Computed values

Tl$_{4}$InBr$_{5}$ (I4/m), (100) facet, 10.3 Å thick
functional: PET-MAD-S 1.6 (machine-learned potential)
surface energy γ: 0.12 J/m^2

Zr$_{4}$RhGa (I422), (100) facet, 16.6 Å thick
functional: GGA-PBEsol
surface energy γ: 2.03 J/m^2

Mg$_{5}$MnPt$_{6}$ (Immm), (001) facet, 12.4 Å thick
functional: GGA-PBEsol
surface energy γ: 1.61 J/m^2

Hf$_{2}$PdNi$_{3}$Al$_{2}$ (P3m1), (11$\bar{2}$0) facet, 8.2 Å thick
functional: GGA-PBEsol
surface energy γ: 2.18 J/m^2

ZrCo$_{2}$Ni$_{4}$ (I4/mmm), (101) facet, 11.0 Å thick
functional: HSE
remark: doubtful: it includes the strain energy of another functional's geometry
surface energy γ: 1.60 J/m^2

HfTa$_{5}$W$_{6}$ (Immm), (001) facet, 20.5 Å thick
functional: PET-OMat-S (machine-learned potential)
surface energy γ: 2.78 J/m^2

Zr$_{2}$AgIn (P4/mmm), (110) facet, 8.8 Å thick
functional: PET-MAD-S 1.6 (machine-learned potential)
surface energy γ: 1.47 J/m^2

Sr$_{6}$GeN$_{2}$ (C2/m), (010) facet, 5.3 Å thick
functional: PET-OMAD-S (machine-learned potential)
surface energy γ: 0.23 J/m^2